crystal & system & theory & remark & thermochemical onset at 0 K [eV] \\
\hline
gas-phase dissociative electron attachment e⁻ + Ir(acac) → Ir + acac⁻ & acac: acetylacetonato & ωB97M-V//ωB97X-D3(BJ) & not checked against measurements; includes a large, rough spin-orbit shift & 0.38 \\